Computed values

Q: What does RPBE give for Zn_5 on clean TiC(100) (without surface reaction) (remark: the same calculation in r2SCAN+rVV10 missed its lab check)?
A: The E(heaped or upright) − E(flat-lying) is -0.20 eV.

Task: estimate the r2SCAN+rVV10 result for adsorbed Mn cluster of size n = 2 on Ag(111) (without surface reaction) (remark: this method missed its lab check; its magnetic state differs between methods).
Answer: E(heaped or upright) − E(flat-lying) 1.42 eV

Q: What does r2SCAN+rVV10 give for Re_2 on clean RuAl(110) (without surface reaction) (remark: this method missed its lab check; the slab's magnetism may be an artefact)?
A: The E(heaped or upright) − E(flat-lying) is 3.18 eV.

Q: What does rev-vdW-DF2 give for a 2-atom W cluster on graphene (unreacted with the surface) (remark: the same calculation in r2SCAN+rVV10 missed its lab check)?
A: The E(heaped or upright) − E(flat-lying) is -0.16 eV.

Task: estimate the r2SCAN+rVV10 result for Mn_4 cluster on monolayer MoTe2 (without surface reaction) (remark: this method missed its lab check; rests on an intact structure that is metastable against reacting with the surface).
Answer: E(heaped or upright) − E(flat-lying) -0.05 eV

Q: What does DFT (PBEsol) give for adsorbed Re cluster of size n = 4 on Cu(111) (without surface reaction) (remark: the same calculation in r2SCAN+rVV10 missed its lab check)?
A: The E(heaped or upright) − E(flat-lying) is 1.67 eV.

Task: estimate the HSE06+D3(BJ)//r2SCAN+rVV10 result for Co_2 supported on β-Si3N4 (10-10) with 4.5 NH2 per nm² and 4.5 NH per nm² (without surface reaction) (remark: the same calculation in r2SCAN+rVV10 missed its lab check; may include a change of the surface itself; an atom lies within the surface).
Answer: E(heaped or upright) − E(flat-lying) 0.13 eV

Q: What does r2SCAN+rVV10 give for a Pd cluster with 5 atoms on θ-TaN(0001), the next N sites being fully occupied by NH (without surface reaction) (remark: this method missed its lab check; a lower flat form between the capping groups may have been missed; the program warned about an electronic state; the slab's magnetism may be an artefact; an idealized termination)?
A: The E(heaped or upright) − E(flat-lying) is -1.56 eV.

Q: What does r2SCAN+rVV10 give for Mn_4 on clean RuO2(110) (without surface reaction) (remark: this method missed its lab check; rests on an intact structure that is metastable against reacting with the surface; the slab's magnetism may be an artefact)?
A: The E(heaped or upright) − E(flat-lying) is 1.82 eV.

Task: estimate the DFT (PBEsol) result for Co_2 adsorbed on TMS-functionalized α-cristobalite SiO2(101) (2.4 O-TMS and 2.4 OH groups per nm²) (without surface reaction) (remark: the same calculation in r2SCAN+rVV10 missed its lab check; an atom lies within the surface; may include a change of the surface itself; rests on an intact structure that is metastable against reacting with the surface).
Answer: E(heaped or upright) − E(flat-lying) 0.02 eV

Task: estimate the RPBE result for adsorbed Mn cluster of size n = 5 on Ta(110) (without surface reaction) (remark: the same calculation in r2SCAN+rVV10 missed its lab check; its magnetic state differs between methods).
Answer: E(heaped or upright) − E(flat-lying) 1.00 eV

Task: estimate the DFT (PBEsol) result for a 3-atom Pd cluster on TiN(111), with a full layer of O in the places of the next N (unreacted with the surface) (remark: the same calculation in r2SCAN+rVV10 missed its lab check; an idealized termination).
Answer: E(heaped or upright) − E(flat-lying) 0.21 eV

Q: What does rev-vdW-DF2 give for Pd_2 on clean GaAs(110) (without surface reaction) (remark: the same calculation in r2SCAN+rVV10 missed its lab check; an atom lies within the surface)?
A: The E(heaped or upright) − E(flat-lying) is 0.61 eV.